PBEsol predicts that manganese cadmium oxide (Mn3Cd3O8) in C2/m (-0.75% uniaxial strain along [010]) has a net moment of 0.71 μB per atom. PBE predicts that lithium manganese arsenide (LiMnAs) in P4/nmm (-0.5% biaxial strain in the (001) plane) has a net moment of 0.00 μB per atom. PBE+U predicts that LaCrSeO6 in P-31c has a net moment of 0.33 μB per atom. r2SCAN predicts that intermetallic Fe2CoNi in Cm (at 10 GPa) has a net moment of 2.00 μB per atom. PBE predicts that intermetallic RhCo in R-3m (-1.5% biaxial strain in the (0001) plane) has a net moment of 1.12 μB per atom. PBE gives intermetallic Fe4PtNi3 in Cmmm (+2% uniaxial strain along [010]) a net moment of 1.63 μB per atom. PBE gives intermetallic MoFeSn in P6_3/mmc (-3% biaxial strain in the (0001) plane) a net moment of 0.00 μB per atom. vdW-DF-cx predicts that intermetallic CoAlNi in P3m1 has a net moment of 0.00 μB per atom. PBEsol predicts that lead zirconium ruthenium oxide (Pb2ZrRuO6) in Fm-3m (at 8 GPa) has a net moment of 0.20 μB per atom. PBE predicts that MnTe in Fm-3m (+1.5% biaxial strain in the (111) plane, other dimensions held) (remark: not the ground state) has a net moment of 2.17 μB per atom. PBE predicts that intermetallic RuCo5 in Amm2 (+1.5% biaxial strain in the (100) plane) has a net moment of 1.19 μB per atom. LDA predicts that calcium titanium vanadium oxide (Ca2TiVO6) in P4/mmm (remark: doubtful) has a net moment of 0.00 μB per atom. AM05 predicts that titanium iron antimonide (TiFeSb) in F-43m has a net moment of 0.31 μB per atom. PBEsol predicts that intermetallic RuCo7 in Cmm2 has a net moment of 1.31 μB per atom. PBEsol gives Na2H4NiSe2O10 in P-1 (+2% biaxial strain in the (100) plane) a net moment of 0.11 μB per atom. PBE gives intermetallic CoCu2Al2 in R3m (+2% biaxial strain in the (0001) plane, other dimensions held) a net moment of 0.20 μB per atom. LDA gives VReSe4 in P-6m2 (at 1.5 GPa) a net moment of 0.00 μB per atom. PBEsol predicts that rhenium copper chloride (ReCu2Cl6) in R-3 (remark: not the ground state) has a net moment of 0.33 μB per atom. vdW-DF2 gives CdCl2-type NiI2 in R-3m (remark: not the ground state) a net moment of 0.67 μB per atom. vdW-DF-cx gives hexagonal close-packed Ni (spins alternating (11-20) planes) a net moment of 0.00 μB per atom. In experiments on Ni (Fm-3m), the saturation moment per atom is 0.606 μB (at absolute zero). LAK predicts that a sheet of NiClI has a net moment of 0.67 μB per atom. PBEsol predicts that cubic FeZrF6 (on the lattice of MnZrF6) has a net moment of 0.50 μB per atom. PBE predicts that MnZn3 in P4/mmm has a net moment of 0.00 μB per atom. r2SCAN gives LaMn2F8 in I-42m a net moment of 0.82 μB per atom. LDA predicts that gadolinium aluminum carbide (Gd3AlC) in Pm-3m (+0.5% biaxial strain in the (001) plane) has a net moment of 4.25 μB per atom. PBEsol gives manganese tantalum niobium oxide (MnTaNbO6) in P4_2nm a net moment of 0.56 μB per atom. PBE+U predicts that chromium gallium oxide (CrGaO3) in R32 has a net moment of 0.00 μB per atom. PBE+U predicts that sodium iron nickel oxide (Na4FeNi2O6) in C2/m has a net moment of 0.31 μB per atom. rVV10 predicts that intermetallic Fe2IrPt3Ni2 in Pmmm has a net moment of 1.15 μB per atom. PBEsol predicts that Y2VAs2O2 in P-6m2 (at 2.5 GPa) has a net moment of 0.27 μB per atom. r2SCAN predicts that cobalt vanadium molybdenum oxide (Co2VMoO8) in C2/m has a net moment of 0.08 μB per atom. optB88-vdW predicts that Co7Ge2Si2 in P3m1 (+2% biaxial strain in the (10-10) plane) has a net moment of 0.12 μB per atom.